Calculated properties

* bare TiN(100), reaction [C3H5O]* + Ru(tmm)(CO)3 → [C3H5O]Ru(tmm)(CO)2* + CO (Ru(tmm)(CO)3 = tricarbonyl(trimethylenemethane)ruthenium) at a full inhibitor layer of acetone (bound by acetone → C3H5O* + ½ H2; 3.4 per nm²), 1.78 nm² cell: r2SCAN+rVV10 (remark: not checked against measurements; a higher saddle may lie on the way; from a constrained structure, not a true saddle; the constraint may raise the top; the true top may be higher) transition-state energy relative to the separated reactants 2.21 eV
* clean Ru(0001), reaction Ru(EtCp)2 → C14H17Ru* + H* (by C-H scission; Ru(EtCp)2 = bis(ethylcyclopentadienyl)ruthenium) at a full inhibitor layer of (diethylamino)trimethylsilane (bound by SiMe3(NEt2) → SiC7H18N* + ½ H2; 1.9 per nm²), less one molecule per cell,, in-plane cell area 1.57 nm²: rev-vdW-DF2//r2SCAN+rVV10 (remark: not checked against measurements; the inhibitors move aside, over an unknown barrier) ΔE_rxn (separated reactants → adsorbed products) -1.98 eV
* bare Ge(100), with buckled dimers (p(2×2)) versus amorphous SiO2 with 4.1 OH per nm², initial uptake of SiCl4 with no inhibitor, precursor at 10 Pa: transition-state theory on optB88-vdW//r2SCAN+rVV10 (no better than guessing on published processes) (remark: r2SCAN+rVV10 missed its lab check on sticking probabilities; first steps on ideal surfaces, not a film's selectivity; one patch of a glass that a learned potential made; the reference surface relaxed to a lower form; the slab has a lower form; this approach missed its lab check on selectivity; uptake on bare Ge may be too low) log10[r_uptake(bare Ge)/r_uptake(SiO₂)] at 400 °C 3.7
* a-HfO₂ with a surface OH coverage of 6.7 per nm², reaction O-H* + ZnEt2 → O-ZnEt* + C2H6 (ZnEt2 = diethylzinc) at a full inhibitor layer of aniline (bound by aniline + OH* → C6H6N* + H2O; 4.2 per nm²), in-plane cell area 1.19 nm²: r2SCAN+rVV10 (remark: not checked against measurements; one patch of a glass that a learned potential made) transition-state energy relative to the separated reactants 0.67 eV, surface reaction barrier starting from the adsorbed state 1.30 eV, E_TS(inhibited) − E_TS(uninhibited), each at its best site 1.13 eV, ΔE_rxn (separated reactants → adsorbed products) -1.21 eV, energy of the separated products relative to the separated reactants -1.30 eV
* rutile SnO₂(110) with 4.7 nm⁻² terminal OH and 4.7 nm⁻² bridging OH, reaction Ru(tmm)(CO)3 → Ru(tmm)(CO)2* + CO (Ru(tmm)(CO)3 = tricarbonyl(trimethylenemethane)ruthenium), 1.29 nm² surface unit cell, gas-phase pressure of 10 Pa: transition-state theory on rev-vdW-DF2//r2SCAN+rVV10 (remark: this method missed its lab check on sticking probabilities; sensitive to the slab's thickness; with estimated vibrations) Arrhenius E_a of the reaction from the adsorbed state at 250 °C 1.60 eV, log10 k_fwd (k_fwd in s⁻¹, adsorbed reactant) at 250 °C -2.1, decadic logarithm of the reverse reaction rate constant, k in s⁻¹, at 250 °C 8.3, log10 of the reactive uptake coefficient at 250 °C -15.9
* a-SiO₂ with a surface OH coverage of 4.1 per nm², reaction O-H* + Ru(tmm)(CO)3 → O-Ru(CO)3(tmm·H)* (Ru(tmm)(CO)3 = tricarbonyl(trimethylenemethane)ruthenium) at a full inhibitor layer of 1,3-diisopropylimidazol-2-ylidene (bound by IiPr + H* → C9H17N2*; 0.7 per nm²), in-plane cell area 1.45 nm²: optB88-vdW//r2SCAN+rVV10 (remark: not checked against measurements; one patch of a glass that a learned potential made; the slab has a lower form) transition-state energy relative to the separated reactants 0.17 eV, surface reaction barrier starting from the adsorbed state 1.05 eV, E_TS(inhibited) − E_TS(uninhibited), each at its best site 0.27 eV, ΔE_rxn (separated reactants → adsorbed products) -1.02 eV
* NH₂/NH-terminated amorphous Si₃N₄ (4.3 NH₂/nm², 4.3 NH/nm²), MoCl5 adsorbed on a full inhibitor layer of butyltrihydroxysilane (bound by Si(nBu)(OH)3 + NH2* → SiC4H11O3* + NH3; 3.4 per nm²), in-plane cell area 1.16 nm²: HSE06-D3(BJ)//r2SCAN+rVV10 (remark: not checked against measurements; its electronic state is in doubt; one patch of a glass that a learned potential made; the slab has a lower form) E_ads of the molecule (negative = bound) -0.68 eV
* clean W(110), reaction SiH3(NSi2H6) → SiH2(NSi2H6)* + H* at a full inhibitor layer of butanethiol (bound by BuSH → C4H9S* + ½ H2; 6.1 per nm²), less one molecule per cell,, in-plane cell area 1.48 nm²: r2SCAN+rVV10 (remark: other bonds change too; the reference layer relaxed to a lower form) Bader charge of the reacting Si atom at the transition state 1.05 e, Bader charge of the reacting H atom at the transition state -0.45 e
* a-Ta₂O₅ with a surface OH coverage of 4.7 per nm², reaction MoCl5 → MoCl4* + Cl* at a full inhibitor layer of acetylacetone (enol) (bound by Hacac + OH* → C5H7O2* + H2O; 3.1 per nm²), 1.27 nm² surface unit cell, gas-phase pressure of 10 Pa: transition-state theory on r2SCAN+rVV10 (remark: not checked against measurements; a product has no bond to the surface, and might desorb; a surface atom is drawn up, over an unknown barrier; from a constrained structure, not a true saddle; one patch of a glass that a learned potential made; other bonds change too; the product can fall back, so it assumes a further step that takes 1 s; the slab has a lower form; with estimated vibrations) log10 of the net rate per site in s⁻¹ at 400 °C, ignoring competing reactions 2.8, log10 of the net rate per site in s⁻¹ at 550 °C, ignoring competing reactions 1.0
* a-Al₂O₃ with a surface OH coverage of 7.2 per nm², reaction C6H15OSi* + H2 → C6H16OSi + H* at a full inhibitor layer of butyl(dimethylamino)dimethylsilane (bound by SiMe2(nBu)(NMe2) + H* → SiC6H15* + C2H7N; 2.7 per nm²), 1.11 nm² surface unit cell, gas-phase pressure of 10 Pa: transition-state theory on ωB97M-V//r2SCAN+rVV10 (remark: r2SCAN+rVV10 missed its lab check on layers' densities and losses; one patch of a glass that a learned potential made; the slab has a lower form) log10 of the net rate per site in s⁻¹ at 150 °C, ignoring competing reactions -20.4, log10 of the net rate per site in s⁻¹ at 250 °C, ignoring competing reactions -16.1, log10 of the net rate per site in s⁻¹ at 350 °C, ignoring competing reactions -13.1, log10 of the net rate per site in s⁻¹ at 450 °C, ignoring competing reactions -10.9
* amorphous MoO₃ with 4.1 × 10¹⁴ OH/cm² (model of Mo native oxide), reaction MoCl5 → MoCl4* + Cl* at a full inhibitor layer of bis(dimethylamino)dimethylsilane (bound by SiMe2(NMe2)2 + H* → SiC4H12N* + C2H7N; 2.0 per nm²), less one molecule per cell,, in-plane cell area 1.46 nm²: rev-vdW-DF2//r2SCAN+rVV10 (remark: not checked against measurements; a surface atom is drawn up, over an unknown barrier; one patch of a glass that a learned potential made; the reference layer relaxed to a lower form) ΔE_rxn (separated reactants → adsorbed products) -1.15 eV
* clean Rh(111), reaction Hf(NMe2)4 → C8H23HfN4* + H* (by C-H scission; Hf(NMe2)4 = tetrakis(dimethylamido)hafnium) at a full inhibitor layer of butanethiol (bound by BuSH → C4H9S* + ½ H2; 7.0 per nm²), less one molecule per cell,, 0.99 nm² surface unit cell, gas-phase pressure of 10 Pa: transition-state theory on rev-vdW-DF2//r2SCAN+rVV10 (remark: not checked against measurements; a surface atom is drawn up, over an unknown barrier; from a constrained structure, not a true saddle; its electronic state is in doubt; r2SCAN+rVV10's magnetism here may be an artefact; the reference layer relaxed to a lower form; with estimated vibrations) log10 k_fwd (k_fwd in s⁻¹, adsorbed reactant) at 250 °C -32.4
* clean Cu(111), reaction AlH3(NMe3) → AlH3* + NMe3* (AlH3(NMe3) = trihydrido(trimethylamine)aluminium) at a full inhibitor layer of aniline (bound by aniline → C6H6N* + ½ H2; 5.4 per nm²), 1.48 nm² surface unit cell, gas-phase pressure of 10 Pa: transition-state theory on r2SCAN+rVV10 (remark: not checked against measurements; a surface atom is drawn up, over an unknown barrier; an inhibitor lifts off the surface, over an unknown barrier; from a constrained structure, not a true saddle; includes a rearrangement of the surface; other bonds change too; with estimated vibrations) Arrhenius E_a of the reaction from the adsorbed state at 250 °C 2.57 eV, log10(A / s⁻¹) for the reaction from the adsorbed state at 250 °C 12.3, log10 k_fwd (k_fwd in s⁻¹, adsorbed reactant) at 250 °C -12.5, log10 of the reactive uptake coefficient at 250 °C -27.1
* Si₀.₅Ge₀.₅(100) with OH on each dimer's Si and H on its Ge, on alternate sides of the row, tetrakis(dimethylamido)hafnium adsorbed on a full inhibitor layer of (dimethylamino)trimethylsilane (bound by SiMe3(NMe2) + H* → SiC3H9* + C2H7N; 3.3 per nm²), less one molecule per cell,, in-plane cell area 1.22 nm²: transition-state theory on HSE06-D3(BJ)//r2SCAN+rVV10 (remark: not checked against measurements; one random arrangement of the alloy; with estimated vibrations) E_a(molecular desorption, 250 °C) in the Arrhenius rate law 0.74 eV, log10(k_des/s⁻¹) for molecular desorption at 150 °C 10.3, log10(k_des/s⁻¹) for molecular desorption at 250 °C 12.0, log10(k_des/s⁻¹) for molecular desorption at 350 °C 13.1
* Si(100)-(2×1), with one NH2 and one H on each dimer, and every NH2 on the same side of the row, reaction [C4H9S]* + HfCl4 → Cl* + [C4H9S]HfCl3 at a full inhibitor layer of butanethiol (bound by BuSH + NH2* → C4H9S* + NH3; 3.4 per nm²), 1.18 nm² cell: HSE06-D3(BJ)//r2SCAN+rVV10 (remark: not checked against measurements) ΔE_rxn (separated reactants → adsorbed products) -0.28 eV
* bare CoSi₂(111) slab with a Si-Co-Si top trilayer, reaction Hf(NMe2)4 → C8H23HfN4* + H* (by C-H scission; Hf(NMe2)4 = tetrakis(dimethylamido)hafnium) at a full inhibitor layer of butanethiol (bound by BuSH → C4H9S* + H*; 3.6 per nm²), less one molecule per cell,, 1.10 nm² surface unit cell, gas-phase pressure of 10 Pa: transition-state theory on r2SCAN+rVV10 (remark: not checked against measurements; assumes that the H is carried off; other bonds change too; with estimated vibrations) log10 of the net rate per site in s⁻¹ at 150 °C, ignoring competing reactions -10.2, log10 of the net rate per site in s⁻¹ at 250 °C, ignoring competing reactions -9.9, log10 of the net rate per site in s⁻¹ at 350 °C, ignoring competing reactions -9.7